Simulation summary

Ni-substituting Cl at the [001] symmetric tilt Σ5 (310) grain boundary in CsCl-type NiAl, one solute atom per 0.78 nm² by RPBE (remark: not checked against measurements; the solute relaxes over 1 Å off that site) => energy change on moving the solute from a substitutional site in bulk NiAl to the most stable segregation site -1.64 eV